Simulation summary

clean Cu(111), reaction Ru(EtCp)2 → Ru(EtCp)* + EtCp* (Ru(EtCp)2 = bis(ethylcyclopentadienyl)ruthenium) at a full inhibitor layer of iodoethane (bound by EtI → C2H5* + I*; 2.7 per nm²), 1.48 nm² supercell, gas pressure 10 Pa
functional: transition-state theory on rev-vdW-DF2//r2SCAN+rVV10
remark: not checked against measurements; a surface atom is drawn up, over an unknown barrier; from a constrained structure, not a true saddle; with estimated vibrations
common logarithm of the forward reaction rate coefficient (per second, from the adsorbed state) at 250 °C: -15.6